r²SCAN gives cubic Sn4GeC3 (P-43m) an isotropic shear modulus μ (Hill approximation) of 63.58 GPa, an isotropic Young's modulus in the Voigt–Reuss–Hill (VRH) scheme of 158.1 GPa, a highest zone-center phonon frequency of the computed cell of 525.6 cm-1 and a ΔE_mix vs. F-43m SnGe and F-43m SnC of 230.1 meV atom⁻¹.

PBEsol gives monoclinic Al6AsP3Sb2 (C2) an isotropic shear modulus μ (Hill approximation) of 37.18 GPa, an isotropic Young's modulus in the Voigt–Reuss–Hill (VRH) scheme of 94.99 GPa, a highest zone-center phonon frequency of the computed cell of 405.7 cm-1, a ΔE_mix vs. I-4m2 Al3As2Sb and I-4m2 Al3P2Sb of 1.382 meV atom⁻¹, a Poisson's ratio (Hill) of 0.277 and a Vickers hardness HV from an empirical formula of 5.614 GPa.